First-principles data

Q: What does r2SCAN give for barium hexaboride (Pm-3m) (-3.6% biaxial strain in the (110) plane)?
A: The lowest optical phonon at the zone centre (negative if imaginary) is 189.1 cm⁻¹.

Q: What does PW91 give for AuCuSn2 (R-3)?
A: The lowest optical phonon at the zone centre (negative if imaginary) is 45.21 cm⁻¹.